## gas-phase reaction MoOCl4 + SiH3OSiOSiH3 → MoO(SiCl(OSiH3)2)Cl3, second reactant: a molecular model of a twofold Si, which is a silylene; surface modeled: silica
ωB97X-D3(BJ) results
d(Mo–Cl) of the broken bond in the product: 3.57 Å
residual Mo···Cl Mayer bond order in the product after cleavage of that bond: 0.06
new Mo–Si bond length in the product: 2.57 Å
Mayer bond order of the product's new molybdenum–silicon bond: 0.81
new Si–Cl bond length in the product: 2.05 Å
Mayer bond order of the product's new silicon–chlorine bond: 1.16

## gas-phase protolysis Mo((CH3)3CN)2Cl2 + HI → Mo((CH3)3CN)2ClI + HCl
ωB97X-D3(BJ) results
r(Mo–Cl) of the reacting bond in the first reactant: 2.29 Å
Mayer bond order in reactant 1 of the Mo–Cl bond involved in the reaction: 0.93
Hirshfeld charge of Mo in the first reactant: 0.70 e
second reactant's reacting H–I bond length: 1.61 Å
BO_Mayer(H–I) of the reacting bond in reactant 2: 0.99

## homogeneous gas-phase protolytic reaction between Mo(OH)3Cl2 and H2O producing Mo(OH)4Cl and HCl
ωB97X-D3(BJ) results
r(Mo–Cl) of the reacting bond in the first reactant: 2.41 Å
Mayer bond order in reactant 1 of the Mo–Cl bond involved in the reaction: 0.86
Hirshfeld charge of Mo in the first reactant: 0.87 e
second reactant's reacting H–O bond length: 0.96 Å
BO_Mayer(H–O) of the reacting bond in reactant 2: 1.00

## transition state of the gas-phase protolysis MoCp2Cl2 + N2H4 → Mo(NH2NH)Cp2Cl + HCl, 2-step reaction in the singlet state, step 2
ωB97X-D3(BJ) results
r_Mo–Cl (bond cleaved in the reaction): 4.52 Å
MBO(Mo–Cl) for the bond broken during the reaction: 0.00
r_H–N (bond cleaved in the reaction): 2.45 Å
MBO(H–N) for the bond broken during the reaction: 0.00
Mo–N separation for the bond created by the reaction: 2.03 Å
Mayer bond order (MBO) of the Mo–N bond created during the reaction: 0.95

## product complex of the gas-phase abstraction MoCp2Cl2 + H → MoCp2Cl + HCl, in the doublet electronic state
ωB97X-D3(BJ) results
r_Mo–Cl (bond cleaved in the reaction): 3.96 Å
MBO(Mo–Cl) for the bond broken during the reaction: 0.05
H–Cl separation for the bond created by the reaction: 1.30 Å
Mayer bond order (MBO) of the H–Cl bond created during the reaction: 0.89

## gas-phase ligand exchange Mo(N(CH3)2)4 + AlCl3 → Mo(N(CH3)2)3Cl + Al(N(CH3)2)Cl2
ωB97X-D3(BJ) results
Mo-Cl distance (new bond, first product): 2.31 Å
Mayer bond order of the first product's new molybdenum–chlorine bond: 0.95
Hirshfeld charge of Mo in the first product: 0.60 e
distance between the newly bonded Al and N atoms in the second product: 1.75 Å
Mayer bond order (MBO) of the newly formed Al–N bond in the second product: 1.25
Hirshfeld partial charge q(Al) in the second product: 0.55 e

## gas-phase MoH3Cl2 + AlH3 ligand-exchange product complex before dissociation into MoH4Cl and AlH2Cl, in the doublet electronic state
ωB97X-D3(BJ) results
r_Mo–Cl (bond cleaved in the reaction): 4.14 Å
MBO(Mo–Cl) for the bond broken during the reaction: 0.03
r_Al–H (bond cleaved in the reaction): 2.14 Å
MBO(Al–H) for the bond broken during the reaction: 0.13
Mo–H separation for the bond created by the reaction: 1.66 Å
Mayer bond order (MBO) of the Mo–H bond created during the reaction: 0.79

## reactant complex of the gas-phase protolysis Mo((CH3)3CN)2Cl2 + HCOOH → Mo((CH3)3CN)2(HCOO)Cl + HCl, 2S+1 = 1
ωB97X-D3(BJ) results
r_Mo–Cl (bond cleaved in the reaction): 2.40 Å
MBO(Mo–Cl) for the bond broken during the reaction: 0.80
r_H–O (bond cleaved in the reaction): 1.00 Å
MBO(H–O) for the bond broken during the reaction: 0.86
Mo–O separation for the bond created by the reaction: 2.34 Å
Mayer bond order (MBO) of the Mo–O bond created during the reaction: 0.27